| Formula | Symmetry | Case | Method | kL (no isotope scattering) [W/m-K] | Phonon thermal diffusivity [mm²/s] | Anharmonic phonon line width in % of frequency (heat-capacity-weighted average) |
|---|---|---|---|---|---|---|
| copper(I) sulfate (Cu₂SO₄) | No. 15 | 300 K | r2SCAN | 1.4 | 0.60 | 4.1 |